Calculated properties

[rev-vdW-DF2] adsorbed Pt cluster of size n = 3 on an isolated MoS₂ monolayer with a 1/16 fraction of S vacancies in its top S plane, lowest-energy structure found, unreacted with the surface (remark: the same calculation in r2SCAN+rVV10 missed its lab check; each separated part has a vacancy of its own): cluster binding energy per atom vs. separated adatoms on the surface (positive = bound) = -1.18 eV, dissociation energy for loss of one atom as an isolated adatom = -1.25 eV
[RPBE] a 5-atom Ir cluster on bare RuAl(110), lowest form found, unreacted with the surface (remark: the same calculation in r2SCAN+rVV10 missed its lab check; a larger cell may hold a lower, longer shape): cluster binding energy per atom vs. separated adatoms on the surface (positive = bound) = 0.55 eV, dissociation energy for loss of one atom as an isolated adatom = 0.85 eV, energy per atom relative to the bulk metal = 0.67 eV, average binding energy per atom of the supported cluster, free-atom reference (positive = bound) = 5.86 eV, splitting energy into 3-atom + 2-atom adsorbed clusters = 0.69 eV
[r²SCAN+rVV10] a 4-atom Ir cluster on Si(111), with one CH3 on each top Si atom, lowest form found, unreacted with the surface (remark: this method missed its lab check; may include a change of the surface itself; an atom lies within the surface; includes the cost of raising sunken adatoms to the surface; rests on an intact structure that is metastable against reacting with the surface): cluster binding energy per atom vs. separated adatoms on the surface (positive = bound) = -0.05 eV, dissociation energy for loss of one atom as an isolated adatom = 1.34 eV
[DFT-PBEsol] 6-atom iridium cluster on the bare (0001) face of β-Si₃N₄, lowest-energy structure found, unreacted with the surface (remark: the same calculation in r2SCAN+rVV10 missed its lab check; the program warned about an electronic state; the surface is metastable, as it has a lower form): cluster binding energy per atom vs. separated adatoms on the surface (positive = bound) = 0.13 eV, dissociation energy for loss of one atom as an isolated adatom = 0.20 eV, energy per atom relative to the bulk metal = 1.38 eV, average binding energy per atom of the supported cluster, free-atom reference (positive = bound) = 7.00 eV, splitting energy into 4-atom + 2-atom adsorbed clusters = -0.46 eV, splitting energy into 3-atom + 3-atom adsorbed clusters = -1.02 eV
[r²SCAN+rVV10] 4-atom cluster of titanium on an α-cristobalite SiO₂(101) slab terminated with 4.9 single silanols nm⁻², lowest-energy structure found, unreacted with the surface (remark: this method missed its lab check; may include a change of the surface itself; rests on an intact structure that is metastable against reacting with the surface): cluster binding energy per atom vs. separated adatoms on the surface (positive = bound) = 1.63 eV, dissociation energy for loss of one atom as an isolated adatom = 2.51 eV, energy per atom relative to the bulk metal = 2.29 eV, average binding energy per atom of the supported cluster, free-atom reference (positive = bound) = 2.58 eV, splitting energy into 2-atom + 2-atom adsorbed clusters = 1.20 eV
[r²SCAN+rVV10] 3-atom tantalum nucleus on the clean AlN(101̄0) surface, lowest-energy structure found, unreacted with the surface (remark: this method missed its lab check; the flat form isn't level): cluster binding energy per atom vs. separated adatoms on the surface (positive = bound) = 1.25 eV, energy per atom relative to the bulk metal = 2.41 eV, average binding energy per atom of the supported cluster, free-atom reference (positive = bound) = 5.89 eV
[RPBE] a 5-atom Ru cluster on bare TiN(111), ending in Ti, lowest form found, unreacted with the surface (remark: the same calculation in r2SCAN+rVV10 missed its lab check; a much lower form may have been missed; a larger cell may hold a lower, longer shape; the program warned about an electronic state; the slab's magnetism may be an artefact): cluster binding energy per atom vs. separated adatoms on the surface (positive = bound) = -0.12 eV, dissociation energy for loss of one atom as an isolated adatom = -0.43 eV
[rev-vdW-DF2] a 2-atom Rh cluster on monolayer MoSe2, lowest form found, unreacted with the surface (remark: the same calculation in r2SCAN+rVV10 missed its lab check; rests on an intact structure that is metastable against reacting with the surface): cluster binding energy per atom vs. separated adatoms on the surface (positive = bound) = 0.28 eV, dissociation energy for loss of one atom as an isolated adatom = 0.57 eV, energy per atom relative to the bulk metal = 2.83 eV, average binding energy per atom of the supported cluster, free-atom reference (positive = bound) = 3.28 eV